First-principles data

## Np (Pnma)
r2SCAN meta-GGA results
Np–Np nearest-neighbor distance: 2.45 Å

## Ba2Ni3O8 (C2/m, no. 12)
r2SCAN+U results
d_NN(Ni–O): 1.86 Å
d_NN(Ba–O): 2.47 Å

## Bi3SbSe6 (P21/m)
r2SCAN+rVV10 results
d_NN(Sb–Se): 2.63 Å
d_NN(Bi–Se): 2.74 Å

## Cs2KRh(CN)6 (P21/c, no. 14)
r2SCAN meta-GGA results
d_NN(C–N): 1.16 Å
d_NN(Rh–C): 2.00 Å
d_NN(K–N): 2.81 Å
d_NN(Cs–N): 3.22 Å

## yttrium orthoaluminate (Pnma, no. 62)
r2SCAN meta-GGA results
d_NN(Al–O): 1.90 Å
d_NN(Y–O): 2.25 Å

## ZrNbS4 (P2/m, no. 10)
r2SCAN+rVV10 results
d_NN(Nb–S): 2.48 Å
d_NN(Zr–S): 2.55 Å

## PbTi3O7 (P21/m, no. 11)
r2SCAN meta-GGA results
d_NN(Ti–O): 1.76 Å
d_NN(Pb–O): 2.34 Å

## Sr2Cr3As2O2 (I4/mmm, no. 139)
r2SCAN meta-GGA results
d_NN(Cr–O): 2.02 Å
d_NN(Cr–As): 2.54 Å
d_NN(Sr–O): 2.61 Å

## Ba3Fe2PtO9 (P63mc, no. 186)
r2SCAN meta-GGA results
d_NN(Fe–O): 1.81 Å
d_NN(Pt–O): 1.99 Å
d_NN(Ba–O): 2.84 Å

## A-site-ordered perovskite SrCu3Sn4O12
r2SCAN meta-GGA results
d_NN(Cu–O): 1.98 Å
d_NN(Sn–O): 2.07 Å
d_NN(Sr–O): 2.73 Å

## Ba6PtAs2 (C2/m, no. 12)
r2SCAN+rVV10 results
d_NN(Ba–Pt): 3.12 Å
d_NN(Ba–As): 3.20 Å

## NiIrSe4 (C2/m, no. 12)
r2SCAN+rVV10 results
d_NN(Ni–Se): 2.40 Å
d_NN(Ir–Se): 2.47 Å

## 1T-titanium diselenide (P-3m1, no. 164)
r2SCAN+rVV10 results
d_NN(Ti–Se): 2.55 Å

## Ba2YGaTe5 (Cmc21, no. 36)
r2SCAN+rVV10 results
d_NN(Ga–Te): 2.58 Å
d_NN(Y–Te): 2.99 Å
d_NN(Ba–Te): 3.42 Å

## MgHg3Te4 (P-43m, no. 215)
r2SCAN+rVV10 results
d_NN(Mg–Te): 2.79 Å
d_NN(Hg–Te): 2.83 Å

## tetragonal trinickel phosphide
r2SCAN meta-GGA results
d_NN(Ni–P): 2.19 Å

## C16H12N2O8 (P-1)
r2SCAN+rVV10 results
d_NN(C–H): 1.08 Å
d_NN(C–O): 1.21 Å
d_NN(O–N): 1.23 Å
C–C nearest-neighbor distance: 1.38 Å

## tantalum hemicarbide (Pnnm, no. 58)
r2SCAN meta-GGA results
d_NN(Ta–C): 2.16 Å

## Cu2ScO4 (I41/a, no. 88)
r2SCAN meta-GGA results
d_NN(Cu–O): 1.86 Å
d_NN(Sc–O): 2.21 Å

## LaI2Br (Cmcm, no. 63)
r2SCAN+rVV10 results
d_NN(La–Br): 2.96 Å
d_NN(La–I): 3.30 Å

## post-perovskite CaRhO3
r2SCAN meta-GGA results
d_NN(Rh–O): 1.97 Å
d_NN(Ca–O): 2.30 Å

## lanthanum tantalum oxynitride (Fmmm, no. 69)
r2SCAN meta-GGA results
d_NN(Ta–O): 2.04 Å
d_NN(Ta–N): 2.06 Å
d_NN(La–N): 2.53 Å

## TlAg2RuBr8 (P2/m, no. 10)
r2SCAN+rVV10 results
d_NN(Ru–Br): 2.48 Å
d_NN(Ag–Br): 2.75 Å
d_NN(Tl–Br): 2.82 Å

## Fe7(PO4)6 (P-1, no. 2)
r2SCAN+U results
d_NN(P–O): 1.50 Å
d_NN(Fe–O): 1.87 Å

## Y8C3O (R-3m, no. 166)
r2SCAN+rVV10 results
d_NN(Y–C): 2.46 Å
d_NN(Y–O): 2.48 Å

## V3Te (Pm-3n, no. 223)
r2SCAN meta-GGA results
V–V nearest-neighbor distance: 2.44 Å
d_NN(V–Te): 2.73 Å

## pre-perovskite lead titanium oxide (I4/m, no. 87)
r2SCAN meta-GGA results
d_NN(Ti–O): 1.77 Å
d_NN(Pb–O): 2.23 Å

## CdAs2 (I4122)
r2SCAN+rVV10 results
As–As nearest-neighbor distance: 2.44 Å
d_NN(Cd–As): 2.70 Å

## Ni2FeO4 (Fd-3m, no. 227)
r2SCAN meta-GGA results
d_NN(Fe–O): 1.90 Å
d_NN(Ni–O): 1.98 Å

## RbCd3Br7 (C2/m, no. 12)
r2SCAN+rVV10 results
d_NN(Cd–Br): 2.66 Å
d_NN(Rb–Br): 3.42 Å

## CdZnSn2As4 (I-4)
r2SCAN+rVV10 results
d_NN(Zn–As): 2.47 Å
d_NN(Sn–As): 2.61 Å
d_NN(Cd–As): 2.63 Å

## Tl2Sn(BO3)2 (R-3m)
r2SCAN+rVV10 results
d_NN(B–O): 1.37 Å
d_NN(Sn–O): 2.04 Å
d_NN(Tl–O): 2.85 Å